Relaxed structures from a DFT study of interstitial O near the interface of amorphous HfO2 on amorphous In3GaZn2O8

They can include metastable forms and reference structures, such as a clean host or a free molecule. Learned potentials proposed many of the starting structures, and made any amorphous part.

A periodic cell (Ga10Hf40In30O161Zn20, charge +2), relaxed in r2SCAN:
261
Lattice="11 0 0 0 11 0 0 0 26.6804" pbc="T T T"
O 4.364 5.704 0.335
In 1.739 9.235 0.293
O 5.093 10.963 0.509
Ga 0.839 4.061 0.748
O 3.486 8.229 0.733
O 10.511 5.368 0.9
In 9.619 1.812 0.952
Zn 5.069 1.837 1.072
O 0.414 7.755 1.127
O 6.999 5.264 1.419
Zn 6.909 7.359 1.434
O 7.441 9.631 1.484
O 8.858 7.311 1.564
In 9.633 9.363 1.8
O 0.569 2.597 1.907
O 0.72 10.175 1.933
O 1.939 5.014 2.008
In 4.863 9.476 1.973
In 1.857 0.935 2.056
In 3.665 6.466 2.113
Zn 7.234 0.379 2.301
In 8.881 5.243 2.322
O 3.563 2.14 2.398
Ga 0.744 6.435 2.413
O 9.25 0.382 2.477
O 6.404 2.232 2.514
Zn 5.922 4.087 2.464
O 9.13 3.18 2.745
O 5.392 7.576 2.766
O 3.143 10.385 2.961
Zn 3.026 3.759 3.322
O 2.132 7.3 3.311
O 4.593 4.987 3.482
O 5.804 10.666 3.551
O 10.518 5.875 3.663
Zn 4.297 0.861 3.789
In 1.575 9.209 3.755
Zn 7.755 2.404 3.943
O 10.29 9.061 3.895
In 10.976 3.407 3.953
O 0.71 1.278 4.215
O 7.894 5.621 4.212
In 9.979 0.11 4.508
In 5.776 6.564 4.657
In 9.252 7.354 4.672
O 1.852 3.844 4.846
O 8.032 0.665 4.928
O 7.291 8.069 4.91
In 6.661 9.924 5.339
O 3.535 1.387 5.426
O 7.051 3.082 5.635
O 9.785 3.655 5.628
O 3.871 6.885 5.738
Ga 8.08 4.643 5.821
O 1.891 9.182 5.817
In 1.565 1.37 6.172
In 2.614 5.247 6.208
O 6.309 5.468 6.336
O 4.76 9.716 6.361
O 10.735 0.102 6.499
O 9.899 8 6.534
Ga 3.416 8.438 6.592
Ga 4.26 0.443 6.835
Zn 5.486 3.576 6.813
In 7.641 1.44 6.917
Zn 0.325 9.223 6.954
O 7.489 10.373 7.212
O 5.581 1.567 7.396
O 8.809 5.381 7.394
O 0.998 5.586 7.424
O 3.802 4.169 7.477
In 10.549 4.031 7.639
O 2.726 0.413 7.828
O 0.851 2.347 7.908
Ga 9.122 7.127 7.903
O 9.073 2.336 8.063
Zn 6.464 6.049 8.128
O 2.987 8.115 8.411
In 10.334 0.61 8.533
O 6.366 4.064 8.749
O 7.531 7.608 8.735
O 0.529 9.777 8.856
Zn 1.382 6.705 8.957
In 7.04 9.722 9.101
Zn 2.139 2.071 9.332
O 10.375 7.065 9.263
Zn 5.423 1.322 9.388
In 2.641 9.981 9.417
In 4.378 4.46 9.502
O 4.929 10.401 9.61
O 7.285 1.197 9.737
In 8.025 3.335 9.726
O 5.333 6.427 9.733
O 9.076 10.053 9.724
O 10.019 4.273 9.766
O 4.014 2.465 9.884
O 2.697 5.639 10.131
Ga 10.515 8.815 10.247
O 10.421 1.256 10.486
In 3.716 7.412 10.563
O 2.312 0.534 10.72
Ga 9.755 5.939 10.732
O 1.334 7.915 10.698
In 6.961 7.116 11.024
O 1.664 3.014 11.137
O 7.95 5.297 11.085
O 6.629 9.153 11.168
In 8.555 0.577 11.261
O 9.135 7.668 11.344
In 10.623 3.073 11.57
O 3.499 9.16 11.609
Ga 5.112 10.161 11.582
Zn 0.749 0.405 11.79
O 8.508 2.752 11.792
In 3.578 1.955 11.918
In 2.114 4.84 12
O 10.83 9.701 12.006
O 4.103 4.081 12.1
O 10.905 5.268 12.079
O 5.459 0.934 12.237
O 5.238 6.821 12.473
In 1.414 8.41 12.741
Zn 7.896 4.286 12.778
O 10.834 1.521 13.12
In 9.139 8.799 13.117
O 8.156 10.757 13.096
Ga 4.946 5.181 13.271
O 2.158 6.458 13.418
O 2.646 0.996 13.552
O 5.183 9.916 13.667
O 1.304 3.901 13.88
O 6.421 4.286 13.906
O 10.737 7.669 13.911
Zn 5.716 8.074 13.924
Hf 0.147 5.713 14.136
O 7.594 7.875 14.077
Hf 6.357 0.481 14.2
O 8.992 5.595 14.173
Zn 3.374 10.371 14.34
O 9.601 4.269 14.542
Zn 9.774 0.627 14.599
Hf 1.226 2.055 14.605
O 2.283 8.758 14.671
O 4.202 5.305 14.997
O 5.219 1.987 15.123
O 0.431 10.814 15.303
O 8.047 0.637 15.402
Hf 3.025 6.97 15.407
Zn 7.939 6.728 15.545
O 10.508 2.262 15.688
O 4.802 7.982 15.674
Hf 5.743 3.959 15.844
O 1.199 6.003 15.91
O 2.444 2.351 16.221
O 5.855 10.797 16.163
O 3.102 10.707 16.288
O 7.456 2.948 16.501
Hf 9.393 3.608 16.547
O 6.67 5.595 16.513
Hf 1.327 9.736 16.639
Hf 4.29 1.216 16.838
O 9.483 5.805 16.982
O 7.549 8.039 17.045
Hf 5.714 9.009 17.16
Hf 7.728 0.949 17.336
O 2.47 7.801 17.321
O 4.509 3.481 17.385
O 10.759 8.292 17.378
O 0.188 4.077 17.637
O 9.425 10.755 17.686
Hf 0.694 6.501 17.835
Hf 2.107 3.325 17.914
O 8.797 5.016 18.043
O 9.241 2.202 18.235
O 5.893 1.315 18.288
Hf 8.996 8.844 18.325
Hf 6.894 6.213 18.416
O 1.25 10.693 18.447
O 5.263 7.451 18.475
O 4.442 9.94 18.532
O 7.176 10.081 18.526
O 3.356 1.845 18.676
O 2.203 5.195 18.773
Hf 10.493 0.569 19.237
O 0.928 2.158 19.16
O 6.063 4.772 19.327
Hf 3.561 8.198 19.427
Hf 5.226 2.989 19.469
Hf 10.226 3.684 19.525
O 8.332 7.245 19.503
O 10.709 5.842 19.576
O 1.454 7.699 19.724
O 10.007 9.509 19.975
Hf 2.489 0.677 20.111
Hf 5.892 10.715 20.064
O 6.822 2.391 20.495
O 8.67 4.49 20.557
O 4.502 1.054 20.737
O 9.846 1.96 20.713
Hf 1.56 5.779 20.722
O 3.615 6.615 20.704
O 2.679 9.701 20.739
O 5.056 9.054 20.913
O 0.618 0.172 21.017
O 4.262 3.705 21.13
O 0.517 3.981 21.112
Hf 9.281 6.318 21.145
Hf 0.663 9.072 21.224
O 7.315 10.635 21.414
O 2.289 1.905 21.747
O 0.098 6.965 21.894
Hf 7.544 3.454 21.965
O 8.045 7.587 22.109
Hf 0.308 2.084 22.156
Hf 4.42 5.487 22.253
O 6.432 5.17 22.359
O 2.28 5.625 22.59
Hf 3.9 9.116 22.623
Hf 4.156 2.141 22.667
Hf 8.196 9.505 22.694
O 1.956 8.551 22.826
O 10.22 9.386 22.802
O 8.871 5.278 23
O 4.184 0.02 23.118
O 6.216 2.35 23.215
O 8.94 2.568 23.257
O 4.82 7.351 23.279
O 4.06 4.037 23.634
O 0.612 0.641 23.749
O 0.466 3.222 23.842
Hf 7.272 6.55 23.803
Hf 1.365 6.864 23.874
O 7.268 8.611 24.28
O 8.621 10.891 24.262
Hf 9.741 4.182 24.547
O 3.228 1.826 24.572
Hf 7.53 1.678 24.663
Hf 10.507 10.217 24.722
O 6.136 0.172 24.91
O 10.943 5.879 24.902
O 3.76 9.172 24.858
O 5.771 5.767 24.995
O 2.815 6.289 25.083
Hf 4.131 0.099 25.27
Hf 1.19 1.86 25.307
O 0.594 8.477 25.257
O 8.446 6.204 25.441
O 8.044 3.489 25.456
Hf 3.865 4.282 25.61
Hf 4.508 7.357 25.609
Hf 7.278 9.879 26.096
O 10.85 0.527 26.224
O 10.596 3.091 26.196
O 9.287 9.117 26.217
O 5.302 3.107 26.341
O 2.172 3.487 26.294
Zn 6.756 4.635 26.305
Hf 10.039 7.088 26.359
O 2.396 0.287 26.517
O 7.931 0.947 26.63
O 6.053 8.264 26.578

A periodic cell (Ga10Hf40In30O161Zn20, charge -2), relaxed in r2SCAN:
261
Lattice="11 0 0 0 11 0 0 0 26.6804" pbc="T T T"
In 1.63 9.256 0.212
O 4.277 5.705 0.319
O 4.982 0.029 0.506
Ga 0.777 4.082 0.73
O 3.373 8.253 0.697
In 9.565 1.817 0.909
O 10.466 5.404 0.918
Zn 5.039 1.893 1.065
O 0.322 7.804 1.114
O 6.954 5.288 1.437
Zn 6.853 7.381 1.433
O 7.377 9.667 1.462
O 8.793 7.338 1.588
In 9.555 9.389 1.766
O 0.531 2.598 1.892
In 4.813 9.485 1.907
O 0.644 10.228 1.873
In 1.846 0.955 1.952
O 1.884 5.037 1.986
In 3.609 6.495 2.094
Zn 7.172 0.418 2.266
In 8.84 5.26 2.34
O 3.533 2.161 2.404
Ga 0.674 6.455 2.377
O 9.19 0.411 2.465
O 6.385 2.271 2.515
Zn 5.888 4.112 2.479
O 9.107 3.195 2.756
O 5.325 7.599 2.768
O 3.085 10.41 2.901
Zn 2.986 3.797 3.289
O 2.059 7.34 3.263
O 4.559 5.013 3.475
O 5.743 10.69 3.515
O 10.468 5.921 3.662
In 1.491 9.251 3.668
Zn 4.204 0.839 3.811
O 10.225 9.085 3.87
Zn 7.727 2.43 3.972
In 10.974 3.369 3.972
O 7.855 5.598 4.245
O 0.672 1.261 4.253
In 9.924 0.118 4.505
In 5.75 6.56 4.676
In 9.222 7.368 4.682
O 1.836 3.93 4.8
O 7.266 8.087 4.844
O 7.983 0.679 4.937
In 6.617 9.937 5.294
O 3.488 1.328 5.481
O 9.781 3.625 5.634
O 3.813 6.889 5.648
O 7.048 3.079 5.697
O 1.839 9.304 5.723
Ga 8.079 4.639 5.869
In 1.53 1.121 6.225
In 2.626 5.223 6.247
O 4.729 9.7 6.293
O 6.325 5.518 6.399
O 10.65 0.008 6.51
Ga 3.342 8.459 6.485
O 9.931 7.9 6.557
Ga 4.257 0.399 6.9
Zn 5.516 3.573 6.909
In 7.636 1.392 6.977
Zn 0.341 9.147 6.986
O 7.452 10.311 7.185
O 5.575 1.54 7.418
O 8.849 5.293 7.44
O 3.851 4.225 7.543
O 1.021 5.505 7.48
In 10.588 3.939 7.668
O 2.735 0.274 7.894
O 0.872 2.222 7.921
Ga 9.205 7.019 7.966
O 9.107 2.266 8.085
Zn 6.449 6.031 8.236
O 2.854 8.085 8.218
In 10.335 0.519 8.579
O 6.395 4.027 8.801
O 7.61 7.528 8.77
O 0.529 9.719 8.864
Zn 1.51 6.72 8.97
In 7.044 9.61 9.08
O 10.449 6.958 9.326
Zn 5.459 1.236 9.444
Zn 2.183 1.919 9.352
In 2.682 9.759 9.534
In 4.402 4.438 9.613
O 4.983 10.322 9.584
O 7.339 1.116 9.693
O 9.094 9.948 9.724
In 8.05 3.283 9.791
O 10.063 4.174 9.784
O 4.053 2.405 9.877
O 5.398 6.393 9.889
O 2.74 5.684 10.191
Ga 10.558 8.736 10.312
O 10.466 1.097 10.553
O 1.411 7.984 10.682
O 2.38 0.432 10.754
Ga 9.834 5.828 10.831
O 1.718 2.948 11.119
In 3.896 7.195 11.132
O 6.699 9.101 11.141
O 8.04 5.198 11.18
In 7.142 7.078 11.175
In 8.549 0.424 11.265
O 9.284 7.598 11.445
In 10.663 2.934 11.562
O 3.591 9.148 11.615
Ga 5.208 10.11 11.626
O 8.539 2.592 11.789
Zn 0.839 0.312 11.852
In 3.642 1.921 11.934
O 4.135 4.118 11.995
In 2.074 4.832 11.998
O 10.915 9.621 12.089
O 5.555 0.9 12.191
O 10.876 5.024 12.186
O 5.495 6.785 12.582
In 1.464 8.302 12.79
Zn 8.061 4.123 12.927
O 8.222 10.588 13.1
O 10.985 1.463 13.21
O 2.8 6.663 13.162
Ga 4.996 5.13 13.253
In 9.421 8.63 13.388
O 5.347 9.867 13.649
O 2.84 1.025 13.656
O 1.595 3.991 13.827
O 6.36 4.04 13.768
O 10.996 7.147 13.792
O 7.782 7.557 13.983
Zn 5.971 8.071 14.095
Hf 6.629 0.449 14.155
Hf 0.04 5.258 14.446
O 9.061 4.664 14.456
Zn 3.568 10.356 14.452
Zn 9.961 0.376 14.568
Hf 1.338 2.121 14.667
O 2.192 8.889 14.771
O 4.331 5.316 14.991
O 10.335 9.537 15.056
O 8.341 1.198 15.16
O 5.421 1.867 15.206
Hf 3.128 6.968 15.344
O 10.866 3.212 15.527
Zn 8.314 6.742 15.599
O 4.852 7.979 15.684
O 0.838 0.482 15.753
Hf 5.865 3.958 15.765
O 1.548 5.795 15.934
O 6.682 10.51 15.975
O 2.634 2.506 16.233
O 10.012 5.94 16.291
O 6.942 5.513 16.385
Hf 0.875 9.621 16.407
O 3.991 10.523 16.377
Hf 9.225 3.933 16.506
O 7.425 2.961 16.597
Hf 4.296 1.409 16.82
Hf 7.824 0.968 17.111
O 7.531 7.957 17.078
Hf 5.645 9.17 17.203
O 2.394 7.819 17.292
O 4.715 3.6 17.382
O 10.664 8.215 17.448
O 9.476 10.678 17.555
Hf 0.574 6.401 17.685
O 0.099 4.209 17.778
Hf 1.961 3.382 17.908
O 9.369 2.126 18.076
O 5.921 1.288 18.16
O 8.582 4.732 18.285
Hf 6.968 6.125 18.338
Hf 8.895 8.839 18.346
O 5.199 7.432 18.353
O 1.325 10.565 18.389
O 7.177 10.071 18.572
O 3.385 1.997 18.685
O 2.189 5.208 18.793
O 4.512 9.869 18.866
O 0.949 2.073 19.047
Hf 10.546 0.523 19.115
Hf 3.406 8.122 19.169
Hf 5.213 3.069 19.381
Hf 9.981 3.687 19.462
O 6.019 4.869 19.49
O 8.249 7.225 19.525
O 10.607 5.903 19.592
O 1.374 7.723 19.774
O 10.043 9.491 19.917
Hf 2.575 0.566 19.968
Hf 6.155 10.989 20.148
O 6.783 2.301 20.418
O 9.866 1.903 20.618
O 3.628 6.729 20.645
O 4.511 1.082 20.734
Hf 1.452 5.789 20.659
O 8.691 4.475 20.827
O 2.852 9.61 20.772
O 0.715 0.137 20.929
O 0.485 3.966 21.007
O 4.277 3.725 21.104
Hf 9.217 6.373 21.169
Hf 0.641 9.074 21.206
O 7.838 10.948 21.167
O 2.283 1.913 21.596
O 5.741 9.57 21.648
Hf 7.35 3.451 21.929
O 0.03 6.98 21.944
Hf 0.335 2.091 21.986
Hf 4.365 5.55 22.148
O 7.928 7.642 22.099
O 6.369 5.197 22.411
O 2.24 5.671 22.518
Hf 4.04 2.189 22.609
Hf 3.945 9.199 22.603
Hf 7.873 9.601 22.561
O 10.007 9.41 22.731
O 1.903 8.594 22.852
O 3.963 0.116 23.15
O 8.832 5.462 23.122
O 6.083 2.323 23.196
O 8.724 2.665 23.244
O 4.749 7.353 23.272
O 3.987 4.104 23.58
O 0.532 0.645 23.668
O 0.321 3.207 23.749
Hf 7.198 6.618 23.809
Hf 1.291 6.898 23.807
O 8.45 10.937 24.207
O 7.116 8.645 24.318
Hf 9.651 4.208 24.497
O 3.126 1.936 24.572
Hf 10.354 10.231 24.573
Hf 7.409 1.735 24.67
O 3.743 9.223 24.832
O 6.021 0.212 24.904
O 10.878 5.9 24.91
O 5.706 5.806 25.016
O 2.742 6.319 25.053
Hf 4.023 0.175 25.244
Hf 1.065 1.895 25.223
O 0.475 8.508 25.208
O 7.996 3.52 25.501
O 8.32 6.288 25.529
Hf 3.792 4.29 25.551
Hf 4.428 7.376 25.568
O 10.725 0.568 26.121
Hf 7.183 9.895 26.058
O 10.538 3.137 26.178
O 9.194 9.152 26.182
O 5.255 3.119 26.287
O 2.086 3.521 26.254
Zn 6.705 4.702 26.305
Hf 9.963 7.117 26.327
O 2.285 0.322 26.477
O 7.835 0.973 26.627
O 5.921 8.317 26.643

A periodic cell (Ga10Hf40In30O161Zn20, charge +2), relaxed in HSE06:
261
Lattice="11 0 0 0 11 0 0 0 26.6804" pbc="T T T"
O 4.373 5.765 0.32
In 1.738 9.236 0.285
O 5.082 10.997 0.524
Ga 0.833 4.066 0.75
O 3.499 8.275 0.72
O 10.512 5.38 0.903
In 9.639 1.811 0.951
Zn 5.08 1.861 1.097
O 0.426 7.765 1.112
O 7.041 5.289 1.409
Zn 6.915 7.38 1.421
O 7.452 9.66 1.47
O 8.87 7.342 1.555
In 9.633 9.386 1.794
O 0.603 2.582 1.906
O 0.72 10.187 1.921
In 1.895 0.928 1.973
O 1.95 5.051 1.963
In 4.86 9.507 1.973
In 3.675 6.509 2.095
Zn 7.226 0.386 2.32
In 8.905 5.257 2.333
O 3.569 2.134 2.423
Zn 5.948 4.115 2.433
Ga 0.75 6.45 2.403
O 9.249 0.399 2.481
O 6.443 2.26 2.515
O 9.173 3.197 2.759
O 5.393 7.611 2.757
O 3.126 10.392 2.949
Zn 3.032 3.802 3.255
O 2.139 7.336 3.275
O 4.611 5.023 3.437
O 10.507 5.947 3.648
O 5.785 10.68 3.572
In 1.563 9.223 3.736
Zn 4.244 0.847 3.828
O 10.28 9.087 3.893
Zn 7.779 2.413 3.955
In 0 3.359 3.976
O 7.905 5.626 4.216
O 0.674 1.28 4.286
In 9.957 0.113 4.512
In 5.768 6.572 4.644
In 9.236 7.376 4.651
O 1.858 3.935 4.758
O 8.023 0.657 4.949
O 7.278 8.08 4.896
In 6.648 9.922 5.351
O 3.482 1.317 5.486
O 9.799 3.662 5.625
O 7.069 3.076 5.658
O 3.849 6.877 5.73
Ga 8.092 4.641 5.816
O 1.873 9.2 5.802
In 1.536 1.202 6.228
In 2.606 5.227 6.188
O 6.313 5.473 6.31
O 4.753 9.691 6.369
O 10.686 0.04 6.52
O 9.892 7.927 6.53
Ga 3.391 8.43 6.582
Zn 5.504 3.576 6.823
Ga 4.261 0.405 6.884
In 7.625 1.431 6.938
Zn 0.293 9.175 6.943
O 7.45 10.37 7.237
O 5.569 1.557 7.411
O 8.8 5.316 7.42
O 1.014 5.491 7.439
O 3.818 4.189 7.46
In 10.545 3.963 7.641
O 2.74 0.315 7.893
O 0.845 2.267 7.912
Ga 9.15 7.045 7.911
O 9.068 2.304 8.071
Zn 6.444 6.032 8.108
O 2.95 8.083 8.394
In 10.296 0.585 8.543
O 7.553 7.55 8.732
O 6.355 4.084 8.783
Zn 1.416 6.656 8.937
O 0.472 9.743 8.859
In 7.059 9.622 9.108
O 10.426 7.01 9.25
Zn 5.424 1.289 9.413
Zn 2.126 1.992 9.352
In 4.343 4.424 9.478
In 2.585 9.881 9.472
O 5.063 10.346 9.638
O 5.308 6.401 9.721
O 7.277 1.339 9.792
In 8.012 3.377 9.778
O 10.004 4.242 9.776
O 9.028 10.071 9.767
O 3.996 2.438 9.899
O 2.69 5.609 10.181
Ga 10.49 8.78 10.229
O 10.418 1.231 10.488
In 3.729 7.341 10.644
O 2.288 0.468 10.733
Ga 9.771 5.894 10.744
O 1.356 7.951 10.702
In 6.916 6.994 11.027
O 1.654 2.976 11.157
O 7.988 5.264 11.22
O 9.142 7.642 11.223
In 8.531 0.663 11.257
O 6.695 9.042 11.252
In 10.635 3.033 11.588
O 3.539 9.138 11.562
Ga 5.168 10.105 11.597
Zn 0.705 0.341 11.787
In 3.55 1.903 11.929
O 8.555 2.765 11.855
In 2.081 4.792 12.042
O 10.771 9.628 12.034
O 10.887 5.229 12.115
O 5.422 0.892 12.239
O 4.033 4.02 12.165
O 5.153 6.769 12.443
In 1.378 8.387 12.724
In 8.831 8.85 12.86
Zn 8.112 4.273 13.01
O 10.82 1.45 13.121
O 8.086 10.801 13.061
Ga 4.961 5.121 13.254
O 2.084 6.453 13.432
O 2.635 0.953 13.563
O 10.432 7.506 13.661
O 5.2 9.87 13.662
O 1.197 3.831 13.917
O 6.435 4.257 13.877
O 7.572 7.637 13.902
Zn 5.712 8.002 13.937
Hf 6.307 0.492 14.218
Hf 0.159 5.591 14.231
Zn 3.38 10.321 14.362
Zn 9.727 0.627 14.621
O 9.341 4.722 14.583
O 2.186 8.743 14.632
Hf 1.181 1.93 14.652
O 4.241 5.337 14.98
O 5.218 2.019 15.115
O 10.26 7.363 15.089
O 8.004 0.567 15.414
Hf 3.017 6.967 15.4
O 0.444 10.891 15.357
Zn 8.223 6.813 15.51
O 10.407 2.314 15.618
O 4.776 8.005 15.664
Hf 5.78 4.006 15.83
O 1.338 5.873 15.965
O 5.768 10.804 16.133
O 2.422 2.341 16.213
O 3.083 10.712 16.292
Hf 9.353 3.725 16.423
O 6.824 5.612 16.417
O 7.475 2.946 16.454
Hf 1.324 9.752 16.692
Hf 4.279 1.256 16.82
O 7.568 8.086 17.005
O 9.534 5.881 17.116
Hf 5.719 9.029 17.148
Hf 7.758 1 17.347
O 4.511 3.489 17.337
O 2.445 7.84 17.276
O 10.794 8.338 17.488
O 0.167 4.066 17.59
O 9.436 10.777 17.697
Hf 0.708 6.516 17.836
Hf 2.082 3.353 17.885
O 8.841 5.019 18.055
O 9.228 2.224 18.231
O 5.897 1.343 18.266
Hf 6.939 6.233 18.333
Hf 8.999 8.872 18.338
O 5.282 7.454 18.439
O 4.459 9.936 18.538
O 7.172 10.115 18.503
O 1.261 10.721 18.469
O 3.356 1.891 18.67
O 2.192 5.199 18.775
O 0.924 2.185 19.145
Hf 10.492 0.599 19.246
O 6.094 4.773 19.204
Hf 5.231 3.019 19.446
Hf 10.213 3.695 19.482
O 8.335 7.254 19.482
Hf 3.608 8.202 19.459
O 10.729 5.854 19.574
O 1.498 7.707 19.732
O 10 9.544 19.994
Hf 5.885 10.729 20.046
Hf 2.492 0.709 20.105
O 6.814 2.425 20.487
O 8.685 4.501 20.565
O 4.503 1.065 20.723
O 9.852 1.979 20.703
Hf 1.567 5.785 20.721
O 3.64 6.6 20.701
O 2.688 9.729 20.74
O 5.05 9.055 20.906
O 0.631 0.203 21.013
O 4.306 3.73 21.134
O 0.513 3.995 21.095
Hf 9.294 6.326 21.127
Hf 0.679 9.093 21.213
O 7.305 10.625 21.395
O 2.303 1.936 21.74
O 0.112 6.983 21.882
Hf 7.543 3.479 21.957
Hf 0.317 2.122 22.137
O 8.068 7.6 22.097
Hf 4.427 5.506 22.274
O 6.443 5.201 22.351
O 2.287 5.643 22.589
Hf 3.901 9.148 22.627
Hf 4.169 2.16 22.662
Hf 8.218 9.517 22.67
O 1.964 8.57 22.818
O 10.24 9.403 22.797
O 8.881 5.3 22.995
O 4.208 0.047 23.119
O 6.229 2.366 23.214
O 8.942 2.596 23.248
O 4.819 7.385 23.274
O 4.069 4.045 23.644
O 0.613 0.67 23.737
O 0.457 3.244 23.84
Hf 7.294 6.569 23.791
Hf 1.368 6.886 23.864
O 8.635 10.902 24.241
O 7.304 8.627 24.263
Hf 9.736 4.212 24.549
Hf 7.556 1.691 24.646
O 3.231 1.832 24.571
Hf 10.523 10.24 24.709
O 3.769 9.203 24.844
O 6.151 0.195 24.925
O 10.955 5.905 24.903
O 5.781 5.801 24.979
O 2.83 6.317 25.067
Hf 4.146 0.122 25.273
Hf 1.191 1.89 25.285
O 0.61 8.504 25.25
O 8.038 3.504 25.437
O 8.466 6.205 25.428
Hf 3.855 4.33 25.614
Hf 4.524 7.394 25.595
Hf 7.308 9.899 26.083
O 10.868 0.552 26.208
O 10.592 3.108 26.203
O 9.311 9.14 26.212
O 2.168 3.511 26.283
Zn 6.761 4.661 26.293
O 5.272 3.18 26.405
Hf 10.044 7.104 26.365
O 2.401 0.29 26.519
O 7.97 0.963 26.606
O 6.074 8.294 26.555
